First-principles data

TbHoCF2 (P3m1) by r2SCAN (remark: 4f levels left out) -> energy above the convex hull 1 meV/atom, theoretical density 8.52 g/cc
tetragonal ScTi4Pt5 (P4/mmm, no. 123) by r2SCAN -> CIE L* 79, redness (a*) 1, b* value 8, chroma (C*ab) 8
tetragonal LaZr2Cu (P4mm, no. 99) by r2SCAN -> plasma frequency 3.71 eV, rms band velocity at the Fermi level 4.24 ×10⁵ m/s, ρ0λ product 15.6 ×10⁻¹⁶ Ω m², lowest plasma frequency ωp 2.58 eV, highest plasma frequency ωp in any direction 4.16 eV, resistivity × MFP along the best axis 12.5 ×10⁻¹⁶ Ω m²
tetragonal VIr5Al4 (P4/mmm, no. 123) by r2SCAN -> formation energy -0.94 eV per atom
orthorhombic BaAgScSe3 (Cmcm, no. 63) by r²SCAN+rVV10 -> electron DOS mass mde 1.0 m0, CB effective density of states at 300 K 2.5e+19 cm⁻³, CB1–CB2 separation 0.08 eV, effective mass (holes) 0.60 m0, mh* (DOS) 0.67 m0, effective density of states for holes at T = 300 K 1.4e+19 cm⁻³
tetragonal La5Ru2Ga (I4/mcm, no. 140) by r2SCAN -> unscreened free-electron (Drude) plasma energy 2.33 eV, minimum Drude plasma frequency over polarization directions 2.01 eV, ħω of the lowest plasmon 11.15 eV, −Re(ε)/Im(ε) at a wavelength of 633 nm 0.26, solar energy absorption of an opaque layer 37 %, visible transmittance T_vis at a film thickness of 10 nm 19 %
tetragonal Ni2Pt9In (P4/mmm, no. 123) by r2SCAN -> average partial charge on nickel by Bader partitioning 0.55 e, average partial charge on platinum by Bader partitioning -0.25 e, average partial charge on indium by Bader partitioning 1.15 e
Nb3ZnC (Cmcm) by r2SCAN -> elastic stiffness constant C44 85.7 GPa, elastic stiffness constant C55 119 GPa, elastic stiffness constant C66 149 GPa
orthorhombic Sc3Zr4Ti (Pmm2, no. 25) by r2SCAN -> volume per atom 22.8 Å³ per atom
CrTaSe4 (P2/m) by r²SCAN+rVV10 -> modulus of the tantalum nuclear quadrupole coupling e²Qq/h 991 MHz, Ta NQR frequency ν_NQR (highest line) 190 MHz
monoclinic Ca2PtInO6 (P21/c, no. 14) by r2SCAN -> local magnetic moment on Pt 0.28 Bohr magnetons
Ca3Ag8Sn (R3m) by r2SCAN -> first-neighbor distance r(Ag–Ag) 2.78 angstrom, minimum calcium–silver bond distance d_min 3.17 angstrom, minimum silver–tin bond distance d_min 3.26 angstrom
monoclinic La2Cu3Zn2 (C2/m, no. 12) by r2SCAN -> formation energy -0.22 eV per atom
monoclinic C16H18O2 (P21/c, no. 14) by r²SCAN+rVV10 -> average partial charge on carbon by Bader partitioning 0.10 e, average partial charge on hydrogen by Bader partitioning 0.04 e, average partial charge on oxygen by Bader partitioning -1.16 e
monoclinic K3TlLa2O6 (C2/m, no. 12) by r2SCAN -> number of electrons in occupied 3p states per K atom 6.0, K 3p-band center vs. VBM (occupied states) -12.18 eV, number of electrons in occupied 6s states per Tl atom 0.9, Tl 6s-band center vs. VBM (occupied states) -4.73 eV, number of electrons in occupied 6p states per Tl atom 0.7, Tl 6p-band center vs. VBM (occupied states) -1.96 eV
orthorhombic FrZnCmTe3 (Cmcm, no. 63) by r²SCAN+rVV10 -> average atomic basin volume of francium from Bader analysis 43.9 Å³, average atomic basin volume of zinc from Bader analysis 16.7 Å³, ⟨V_Bader⟩(Cm) 21.6 Å³, average atomic basin volume of tellurium from Bader analysis 47.1 Å³
monoclinic Ti4Nb4Mo3 (C2/m, no. 12) by r2SCAN -> D(EF) 1.16 per eV per atom
Tl2PmP2S7 (C2/m) by r²SCAN+rVV10 (remark: 4f levels left out) -> computed direct gap Eg^dir 2.38 eV, bandgap calculated with spin–orbit coupling (SOC) 2.34 eV, computed minimum direct band gap with spin-orbit coupling 2.34 eV
rhombohedral Mg2MoNi9 (R3m, no. 160) by r2SCAN -> average partial charge on magnesium by Bader partitioning 1.60 e, average partial charge on molybdenum by Bader partitioning 0.71 e, average partial charge on nickel by Bader partitioning -0.43 e
tetragonal BaAu2Si (I-42d, no. 122) by HSE06 -> bandgap calculated with spin–orbit coupling (SOC) 0.00 eV
Mg2Rh5SiP2 (P4/mbm) by r2SCAN -> CIE L* 76, redness (a*) -1, b* value 3, chroma (C*ab) 3
ScZr2Ru2 (Cmcm) by r2SCAN -> unscreened free-electron (Drude) plasma energy 3.83 eV, minimum Drude plasma frequency over polarization directions 2.72 eV, ħω of the lowest plasmon 13.34 eV, solar energy absorption of an opaque layer 44 %, visible transmittance T_vis at a film thickness of 10 nm 21 %, width of the hyperbolic frequency range 0.00 eV
orthorhombic Rb2TlAgBr4 (Cmcm, no. 63) by r²SCAN+rVV10 -> Ag 4d-band center vs. VBM (occupied states) -2.00 eV, number of electrons in occupied 4p states per Br atom 5.6, Br 4p-band center vs. VBM (occupied states) -1.21 eV
orthorhombic PtSiSb (Pbca, no. 61) by r2SCAN -> EFG tensor eigenvalue Vzz for Si -5.18 ×10²¹ V/m², asymmetry parameter of the electric field gradient at Si 0.82, EFG tensor eigenvalue Vzz for Sb -11.8 ×10²¹ V/m², asymmetry parameter of the electric field gradient at Sb 0.47, modulus of the antimony nuclear quadrupole coupling e²Qq/h 155 MHz, Sb NQR frequency ν_NQR (highest line) 44.8 MHz
tetragonal Sc2MnInC (P4/mmm, no. 123) by r2SCAN -> formation energy -0.60 eV per atom
tetragonal V2CoNi (P4/mmm, no. 123) by r2SCAN -> bulk modulus 213 GPa
monoclinic Tl3GaTh2Te6 (C2/m, no. 12) by r²SCAN+rVV10 -> average partial charge on thallium by Bader partitioning 0.48 e, average partial charge on gallium by Bader partitioning 0.43 e, average partial charge on thorium by Bader partitioning 1.99 e, average partial charge on tellurium by Bader partitioning -0.97 e
tetragonal La2AgIn (P4/mmm, no. 123) by r2SCAN -> minimum lanthanum–silver bond distance d_min 3.32 angstrom, minimum lanthanum–indium bond distance d_min 3.42 angstrom
monoclinic Pd2AsSe3 (C2/m, no. 12) by r2SCAN -> average partial charge on palladium by Bader partitioning 0.17 e, average partial charge on arsenic by Bader partitioning 0.23 e, average partial charge on selenium by Bader partitioning -0.19 e
monoclinic Na2HgGe2S6 (Cc, no. 9) by r2SCAN -> volume per atom 24.5 Å³ per atom
Ba9Sn3N2 (P-3m1) by r2SCAN -> Fermi-level DOS including spin-orbit effects 0.19 per eV per atom
CaPd4Ga2Al (R-3m) by r2SCAN -> number of electrons in occupied 3p states per Al atom 2.0, barycentre of the filled part of the Al 3p band referenced to the Fermi energy -4.55 eV